When the (11-1) surface of α-NiMoO4 (space group C2/m) (ending in 2 O over O, from the bulk band edges) is calculated with r²SCAN+U, the IP is 7.1 eV. We ran r²SCAN+rVV10 on a (001)-oriented surface of orthorhombic Br4Os (space group Pbca) (2 Br termination above Os, from the bulk band edges) and found that its IP is 6.2 eV. We ran r²SCAN+U on a (010)-oriented surface of orthorhombic CoO5RhSr2 (space group Cmc2_1) (a half layer of O termination above Co, from the bulk band edges) and found that its IP is 4.7 eV. We ran HSE06 hybrid DFT on a (110)-oriented surface of orthorhombic Ge3Ru2 (Ge termination above Ge and Ge, from the bulk band edges) and found that its IP is 4.5 eV. We ran HSE06 hybrid DFT on the (100) surface of inverse trirutile Cr2WO6 (space group P42/mnm) (ending in 3 O over Cr2W, from the bulk band edges) and found that its IP is 8.5 eV. We ran r2SCAN meta-GGA on a (100)-oriented surface of orthorhombic KO4PZn (space group Pna2_1) (a half layer of K termination above O, Zn, PO, 2 O, 2 O, PO, Zn, O, 2 K and O, from the bulk band edges) and found that its IP is 5.9 eV. We ran r2SCAN meta-GGA on the (111) surface of ZnAl2S4 (space group Fd-3m) (ending in half a plane of Al over S, from the bulk band edges) and found that its IP is 7.5 eV. We ran r2SCAN meta-GGA on a (110)-oriented surface of orthorhombic BaN2O2Si2 (space group Pbcn) (SiN termination above O, from the bulk band edges) and found that its IP is 5.2 eV. When a (110)-oriented surface of tetragonal GeP4SnZn2 (space group I-4) (ZnSnP2 termination above P, from the bulk band edges) is calculated with HSE06 hybrid DFT, the IP is 5.6 eV. When the (110) surface of Ba2Al2S5 (space group C2/c) (ending in S over Ba, from the bulk band edges) is calculated with HSE06 hybrid DFT, the IP is 6.0 eV. When a (100)-oriented surface of tetragonal B2Ca2GeO7 (space group P-42_1m) (O termination above Ca, from the bulk band edges) is calculated with r2SCAN meta-GGA, the IP is 6.5 eV. We ran r2SCAN meta-GGA on the (150) surface of BaCu4S3 (space group Cmcm) (ending in half a plane of Cu over BaS3, from the bulk band edges) and found that its IP is 3.8 eV. We ran r²SCAN+rVV10 on the (001) surface of Ba3Al2Se6 (space group C2/c) (ending in Ba over Se, from the bulk band edges) and found that its IP is 5.2 eV. When a (01-15)-oriented surface of rhombohedral AgF10Sr4 (space group R-3m) (5 F termination above Sr4Ag, from the bulk band edges) is calculated with HSE06 hybrid DFT, the IP is 7.5 eV. We ran HSE06 hybrid DFT on a (101)-oriented surface of tetragonal Hf2InPd2Sb (space group I-42d) (HfSb termination above Pd, from the bulk band edges) and found that its IP is 4.2 eV. We ran r2SCAN meta-GGA on a (102)-oriented surface of tetragonal Bi2ClO4Tm (space group P4/mmm) (O termination above O and Bi, from the bulk band edges) (remark: 4f levels left out) and found that its IP is 6.0 eV.